First-principles data

DFT-PBEsol run on CaCo₃B₂ [P6/mmm, no. 191], neutral interstitial carbon atom (Cᵢ), 36-atom supercell, elemental reference states finished: formation energy = 1.7 eV
DFT-r2SCAN run on Ba₃ZrCr₂O₉ [P3̄m1, no. 164], neutral missing barium atom (v_{Ba}) (site 2 of 2), 30-atom supercell, elemental reference states (remark: doubtful) finished: formation energy = 7.9 eV
DFT-PBEsol run on GaAl2As2Sb [P1], neutral Ga-on-As antisite (site 2 of 4), 48-atom cell, from the pure elements (remark: doubtful) finished: formation energy = 2.1 eV
MS-PBEl run on Zr₂Cu₂P₃ [P1̄, no. 2], neutral phosphorus self-interstitial (Pᵢ), 28-atom supercell, elemental reference states (remark: doubtful: it includes the strain energy of another functional's geometry) finished: formation energy = 2.6 eV
AM05 run on Hf₂TiInN [P4/mmm, no. 123], neutral interstitial oxygen atom (Oᵢ), 30-atom supercell, elemental reference states (remark: doubtful: it includes the strain energy of another functional's geometry) finished: formation energy = -3.7 eV
SevenNet-l3i5 (machine-learned potential) run on FePt₆Cu [Fm3̄m, no. 225], neutral iron-on-copper antisite defect (Fe_{Cu}), 32-atom supercell, elemental reference states (remark: not the ground state) finished: formation energy = 0.1 eV
SCAN run on MgCrO₄ [C2/m, no. 12], neutral missing oxygen atom (v_{O}) (site 2 of 5), 24-atom supercell, elemental reference states (remark: doubtful: it includes the strain energy of another functional's geometry) finished: formation energy = 3.3 eV
DFT (LDA) run on GeSi₅ [C222, no. 21], neutral missing silicon atom (v_{Si}) (site 2 of 7), Si-rich limit, 48-atom supercell (remark: doubtful: it includes the strain energy of another functional's geometry) finished: formation energy = 3.5 eV